Compound & Space group & System & Method & Remark & Result \\
\hline
the transition state of the gas-phase reaction Hf(CH3O)(MeCp)2(CH3) + cyclo[NHSiH2NHSiH2] → Hf(NHSiH2NHSiH2(cyclo[C(CH3)CHCHCHCH]))(CH3O)(MeCp)(CH3) & - & singlet path; second reactant: a molecular model of a silazane ring of two Si; surface modeled: silicon nitride & ωB97X-D3(BJ) & another of the model's groups binds in the highest saddle, which may lie too low & Mayer bond order for the additional inter-reactant C-Si bond 0.21; sum of Hirshfeld atomic charges Σq over the fragment from reactant 1 0.07 e \\
substitutional In on the Ti site 1.3 Å below the Si-terminated C49-TiSi2(021) surface & - & a < c < b, off-site In after relaxation & rev-vdW-DF2 & the real surface would probably be partly covered by its own adatoms & height of In relative to the top atomic plane of the clean surface 0.35 Å; In displacement from the ideal lattice site 1.65 Å; shortest d(In–Si) 2.71 Å; q_Bader(In) 0.39 e; maximum host-atom displacement 0.45 Å \\
the reactant complex of the gas-phase ligand exchange WH2(O)Cl2 + AlH3 → WH3(O)Cl + AlH2Cl & - & singlet & PBE0-D3(BJ)//ωB97X-D3(BJ) & not checked against measurements & H − H(separated reactants) at 298 K -134.1 kJ mol⁻¹ \\
bare rutile GeO2(110) & - & ordered monolayer of the phosphonic acid C4H11O3P (R-PO(OH)2 → RPO3H* + H*, R = butyl, H* on a surface anion), 3-molecule cell, 4.2 molecules/nm² & BEEF-vdW on rev-vdW-DF2 geometries & not checked against measurements; sensitive to the slab's thickness; not every molecule is bonded to the surface; protons moved, so the layer isn't quite the equation's product & grafting energy per molecule from the vapour onto the ungrafted surface (favourable when negative) -1.89 eV \\
bare alpha-Al2O3 (1-102) & - & surface O atom (bonded to H and 3 Al; donating an H bond to O; 0.1 Å above the adsorbate-free surface's top heavy atom) beside reacted acetylacetone (enol) (split into C5H7O2 (on Al) and H (on O)), θ = 0.82 nm⁻² & r²SCAN+rVV10 & other products may be lower & bonded O–H distance 0.97 Å; shortest O–Al bond length 1.85 Å; longest O-Al bond distance 2.14 Å; H···O distance of the donated hydrogen bond 2.09 Å \\
amorphous In-Ga-Zn-O (In:Ga:Zn = 3:1:1) & - & In atom (bonded to 5 O; 2.70 Å from the defect) at interstitial H (charge +1; as a hydroxyl; nearest metals In at 2.6 Å, Ga at 2.7 Å, In at 2.7 Å, In at 2.8 Å and In at 2.8 Å) & HSE06 on r²SCAN geometries & such values missed their lab check, which had only other elements; a learned potential made the glass & quadrupole coupling constant C_Q of ¹¹⁵In 216 MHz \\
bare, unpassivated (110) InAs & - & adsorbed product of the step H2S → SH* + H* (H2S dissociates at a bond to H), θ = 0.64 nm⁻² & r²SCAN on r²SCAN+rVV10 geometries & the product may have lower forms & ΔE_vac (adsorbate-covered minus adsorbate-free surface) 0.27 eV \\
AlAs & - & Mn_Al center, ground-state configuration in each charge state & DD-r²SCAN & not checked against measurements & V_rel (q = +1, EF = VBM) 3.0 Å³; relaxation volume in charge state +1 with the Fermi level at the conduction band minimum 0.0 Å³; rate of change of the formation energy with equibiaxial tensile strain in (001), charge +1, Fermi level at the top of the valence band -15 meV/%; lowest slope of formation energy vs. tensile strain among defect orientations, uniaxial stress along [110], charge +1, Fermi level at the valence band maximum -19 meV/%; max. dE_f/dε over orientations (uniaxial stress ∥ [110], tensile ε > 0, q = +1, EF = E_VBM) 4 meV/% \\
amorphous InGaZnO4 with 6.9 OH groups/nm² & - & O atom (in F4HMoO; bonded to H and Mo, and to Ga of the surface) of the adsorbed product of the step O-MoF5* + H2O → O-MoF4(OH)* + HF (earlier: MoF6 binds at O-H and loses F as HF), θ = 0.86 nm⁻² & r²SCAN ΔSCF on r²SCAN+rVV10 geometries & not checked against measurements; one small patch, and a learned potential made the glass; the surface is metastable, as it has a lower form; the product may have lower forms & shift in O 1s core ionisation energy relative to oxygen attached to 2 H in H2O gas -2.50 eV; initial-state O 1s chemical shift referenced to O bonded to 2 H atoms in the free H2O molecule 0.81 eV; core-hole screening part of the O 1s CLS relative to O coordinated to 2 H in an isolated H2O molecule -3.31 eV \\
ZrSiO4 & I41/amd & Mo on Zr's site & HSE06 hybrid DFT & - & Mo–O nearest-neighbour bond length for charge +2 1.97 Å; off-center displacement of Mo (charge state +2) 0.00 Å; Mo–O nearest-neighbour bond length for charge +1 2.06 Å; off-center displacement of Mo (charge state +1) 0.00 Å; Mo–O nearest-neighbour bond length for charge 0 2.04 Å; off-center displacement of Mo (charge state 0) 0.20 Å \\
W(CO)6 adsorbed on bare Ti(0001) & - & coverage 0.84 per nm², intact & r²SCAN+rVV10 & may include a change of the slab's magnetic state; the slab's magnetism is unchecked; the slab's magnetism is probably much exaggerated & minimum W-Ti distance between adsorbate W and surface Ti 2.71 Å; minimum O-Ti distance between adsorbate O and surface Ti 1.99 Å; minimum C-Ti distance between adsorbate C and surface Ti 2.05 Å; largest C-O bond length change upon adsorption 0.308 Å; largest W-C bond length change upon adsorption 0.232 Å \\
wurtzite Zn0.67Mg0.33O(0001) film sandwiched between Al-terminated CoAl(001) electrodes under short-circuit conditions & - & 8 cation planes thick, ordered alloy with zigzag chains of the rarer cation, CsCl-type CoAl strained to fit the film, single domain, planes counted from the interface that the polarization points away from & r²SCAN+rVV10 & not checked against measurements; an interface reacted & out-of-plane polar cation–anion displacement δz in cation plane 1 0.61 Å; out-of-plane polar cation–anion displacement δz in cation plane 2 0.63 Å; out-of-plane polar cation–anion displacement δz in cation plane 3 0.62 Å; out-of-plane polar cation–anion displacement δz in cation plane 4 0.61 Å; out-of-plane polar cation–anion displacement δz in cation plane 5 0.60 Å; out-of-plane polar cation–anion displacement δz in cation plane 6 0.59 Å \\
In-Zn-O in the amorphous phase (In:Zn at. ratio 2:1) & - & O atom (bonded to 2 In and 2 Zn; 2.06 Å from the defect) at interstitial H (charge -1; as a hydroxyl; nearest metals In at 2.4 Å, In at 2.6 Å, Zn at 2.7 Å, Zn at 2.7 Å and In at 2.8 Å) & r2SCAN meta-GGA & not checked against measurements; a learned potential made the glass; it may ionize in a larger cell; metals trap two of the electrons, and in HSE06 such forms are almost never as stable as charge +1; without the cell's charged background, about 0.2 eV higher per unit of positive charge; with the core hole its sign may differ & initial-state contribution to the O 1s binding energy shift from the average over O atoms in the defect-free film -0.01 eV; initial-state O 1s core-level binding energy shift relative to the same atom in the defect-free structure -0.01 eV \\
amorphous In-Ga-Zn-O (In:Ga:Zn = 4:1:1) & - & In atom (bonded to 6 O at 2.08 to 2.29 Å), no defects, quench #5 & HSE06 on r²SCAN geometries & such values missed their lab check, which had only other elements; a learned potential made the glass & quadrupole coupling constant C_Q of ¹¹⁵In -130 MHz \\
α-cristobalite SiO2(101) at a surface fluorine density of 4.9 nm⁻² & - & ligand transfer F* + SiHCl(CH3)2 → H* + SiFCl(CH3)2, which hands H to a top Si atom (originally bonded to 3 O and 1 F), lateral cell area of 1.63 nm² & r²SCAN+rVV10 & - & r(H-Si) at the TS, bond formed 1.59 Å; r(Si-F) at the TS, bond formed 1.89 Å; Si-H separation at the saddle point (bond broken in the reaction) 1.74 Å; F-Si separation at the saddle point (bond broken in the reaction) 1.83 Å; lower bound on the magnitude of the transition-state imaginary frequency 113 cm⁻¹ \\
a shorted capacitor of polar (Pca21) ZrO2 (001) between SrO-ended SrVO3(001) electrodes & - & 8 cation planes thick, cubic perovskite SrVO3 strained to fit the film, abrupt single-domain model, polarization counted from cubic fluorite & r²SCAN+rVV10 & this method missed its lab check; the electrode is strained by up to 6.3%; sensitive to spin; includes any change in the interface's bonding & switching-induced shift of the electron injection barrier (P away from minus toward the electrode) -0.57 eV; effective interfacial screening length -0.040 Å \\
CuAl2 & I4/mcm & Ru_Cu-O_i pair, structure: θ phase, supercell size: 96 sites & PBEsol on rescaled r²SCAN geometries & not checked against measurements; may not be converged with the k-mesh; only an order of magnitude, with no vibrational entropy & log10 of the equilibrium association constant K = [XY]/([X][Y]) in dilute solution at 100 °C (pair and free-solute concentrations per host atom) 3.0; log10 of the equilibrium association constant K = [XY]/([X][Y]) in dilute solution at 400 °C (pair and free-solute concentrations per host atom) 2.4 \\
ordered Hf0.5Zr0.5O2 & Pc & (Sc_Hf + v_O) complex, O site, CN = 2 Hf + 1 Zr, ⟨d⟩ = 2.11 Å, M = 1 μB (q = 0) and 0 μB (q = -1), metastable geometry for q = -1 & r2SCAN meta-GGA & such barriers missed their lab check, and real ones can be far lower & classical electron capture barrier at charge 0 from the configuration coordinate diagram 0.00 eV; Marcus barrier for electron capture in charge state 0 0.00 eV \\
pre-reaction complex of the gas-phase insertion TaCl5 + GeH2 → Ta(GeH2Cl)Cl4 & - & singlet spin state & PW6B95-D3(BJ)//ωB97X-D3(BJ) & not checked against measurements & H − H(separated reactants) at 298 K -113.2 kJ mol⁻¹ \\
reaction H2* + I* → HI* + H* on Sc/Si-terminated ScSi(010) (axes c < a < b) & - & - & RPBE//rev-vdW-DF2 & not checked against measurements & reaction energy E_rxn, non-interacting separate adsorbates 1.92 eV \\
alpha-Ga2O3 & R-3c & N on O's site, charge +5, N relaxed off the site, like an interstitial beside a vacancy, no free-carrier scattering, averaged over directions & HSE06 (partly with r²SCAN force constants) + T-matrix and Boltzmann transport & the same calculation in r2SCAN missed its lab check on dopants that give free carriers; the defect's scattering is probably a little low & kL (300 K, defect conc. 1e17 cm⁻³) 14.7 W/m·K; κL at room temperature with 1 × 10¹⁸ defects/cm³ 14.6 W/m·K; phonon contribution to the thermal conductivity at room temperature with 1 × 10¹⁹ defects per cm³ 13.6 W/m·K; phonon thermal conductivity at room temperature and a defect density of 1 × 10²⁰ cm⁻³ 9.45 W/m·K; phonon heat conductivity for 1 × 10²¹ defects per cubic centimeter at room temperature 4.42 W/m·K \\
freestanding (001)-oriented ZrO2 thin film 6 cation layers thick, cut from the ferroelectric orthorhombic Pca2_1 phase & - & bulk polarization along c, 1×2 supercell, F⁻ bound to the positive termination and F in place of O on the negative one, 3 of each per 53 Å² cell & r²SCAN on r²SCAN+rVV10 geometries & not checked against measurements; it may have no barrier to the lower form; only metastable & ΔE_vac (P+ surface minus P− surface) -0.31 eV \\
zincblende Si0.5Ge0.5 & - & (P_Si + v_Si) complex, ordered alloy, total magnetic moment 1 μB for q = -2 and 0 μB for q = -3 & HSE06 hybrid DFT & the same atoms are lower as another defect; such values missed their lab check & structural relaxation energy of the q = -2 state from the atomic positions of the q = -3 state 0.12 eV; Huang-Rhys parameter for charge state -2, from the relaxed geometry of charge state -3 9.5; effective phonon energy ħΩ in charge state -2, along the -2/-3 configuration coordinate 13 meV; structural relaxation energy of the q = -3 state from the atomic positions of the q = -2 state 0.14 eV; Huang-Rhys parameter for charge state -3, from the relaxed geometry of charge state -2 10; effective phonon energy ħΩ in charge state -3, along the -2/-3 configuration coordinate 13 meV \\
aqueous cleavage of the Si-As bond of SiH2(OH)-AsH2 (a cluster model of arsenic-doped silicon) by water (helped by NH3) & - & with 3 extra explicit water molecules and 1 M etchant, via an associative route other than the lowest route identified & ωB97M-V/C-PCM//B3LYP-D4 & this method missed its lab check & ΔG‡ at 25 °C (maximum rise in G from the reactants or any prior minimum) 50.5 kJ mol⁻¹ \\